First-principles data

Task: estimate the GGA-PBE result for Pb3Si5C4 (space group P3m1) (on the lattice of Sn3Si5C4).
Answer: density of states within about 0.4 eV of the Fermi energy 0.198 states/eV per atom

Q: What does r2SCAN+rVV10 give for WTi3S3Se5 (space group Pm)?
A: The density of states within about 0.4 eV of the Fermi energy is 0.433 states/eV per atom.

Task: estimate the GGA-PBEsol result for WTi3O8 (space group P2/m) (at 5 GPa).
Answer: density of states within about 0.4 eV of the Fermi energy 0.388 states/eV per atom

Task: estimate the LAK result for Heusler LiAg2Sn (space group Fm-3m) (remark: doubtful).
Answer: density of states within about 0.4 eV of the Fermi energy 0.226 states/eV per atom